First-principles data

Crystal  System  Functional  Remark  Result
methylated a-SiO2 representing SiOCH, with surface densities of 2.8 nm⁻² for Si-CH3 and 1.4 nm⁻² for OH  reaction O-H* + SiH3Cl → O-SiH3* + HCl, 1.45 nm² supercell, gas pressure 10 Pa  transition-state theory on optB88-vdW//r²SCAN+rVV10  r2SCAN+rVV10 missed its lab check on sticking probabilities; one patch of a glass that a learned potential made; the slab may have a lower form  Arrhenius activation energy E_a with the adsorbed state as initial state, T = 250 °C 1.11 eV; log10 of the rate constant from the adsorbed state in s⁻¹ at 250 °C 0.8; log10 of the back-reaction rate constant in s⁻¹ at 250 °C 0.3; decadic logarithm of the reaction probability per incident molecule at 250 °C -10.0
amorphous Si3N4 with 4.3×10¹⁴ cm⁻² NH2 and 4.3×10¹⁴ cm⁻² NH  reaction [C2H3O2]* + Mo(C6H6)2 → [C2H3O2]Mo(C6H6)* + C6H6 at a full inhibitor layer of acetic acid (bound by AcOH + NH2* → C2H3O2* + NH3; 4.3 per nm²), less one molecule per cell,, 1.16 nm² supercell, gas pressure 10 Pa  transition-state theory on optB88-vdW//r²SCAN+rVV10  not checked against measurements; from a constrained structure, not a true saddle; its edge-sharing tetrahedra may be unusually reactive; one patch of a glass that a learned potential made; the slab has a lower form; the true top may be higher; with estimated vibrations  Arrhenius activation energy E_a with the adsorbed state as initial state, T = 250 °C 0.71 eV; log10 of the rate constant from the adsorbed state in s⁻¹ at 250 °C 5.4